Simulation summary

Sr2Mg5In3 [P-4m2, No. 115], neutral V_{Mg} (site 4 of 4), 30-atom cell; HSE06; density of states N(E) averaged over approximately E_F ± 0.4 eV 0.422 states/eV per atom
Pd2AuIn [P4/mmm, No. 123], neutral C_{i}, 32-atom cell; PBEsol; density of states N(E) averaged over approximately E_F ± 0.4 eV 0.331 states/eV per atom
SrAu6Ga2 [C2/m, No. 12], neutral Au_{Sr}, 36-atom cell; HSE06; density of states N(E) averaged over approximately E_F ± 0.4 eV 0.292 states/eV per atom
MoN [P3m1, No. 156], W_{Mo}, 1 in 18; HSE06; density of states N(E) averaged over approximately E_F ± 0.4 eV 0.463 states/eV per atom